Computed values

reaction 2 Ni(tmeda)Cl2(g) + 13/3 Al(CH3)3(g) → Ni2Al3(s) + 4/3 AlCl3(g) + 2 tmeda(g) + 13/4 C2H4(g) + 13/2 CH4(g), tmeda: tetramethylethylenediamine; optB88-vdW//rev-vdW-DF2 (remark: this method missed its lab check, putting depositions too far uphill); ΔE_elec of reaction -6.31 eV; Δ_rG at 200 °C, p_i = 1 bar for every gas -9.77 eV; Δ_rG at 300 °C, p_i = 1 bar for every gas -10.45 eV; Δ_rG at 400 °C, p_i = 1 bar for every gas -11.10 eV
SiH₂Br₂ adsorbate on the Si-terminated (021) surface of ZrSi₂ (axis setting c < a < b); RPBE//rev-vdW-DF2 (remark: the same calculation in rev-vdW-DF2 missed its lab check); adsorption energy E_ads (negative = bound) 0.20 eV; energy of formation from HBr(g), SiH₄(g) and H₂(g) -1.18 eV